DFT results

TiMo2AlC2 MAX phase was studied in LDA, where its formation energy equals -0.55 eV/atom. FeNi (space group P4/mmm) (on the lattice of FePt) was studied in PBEsol+DMFT, where its calculated band gap E_g equals 0.00 eV.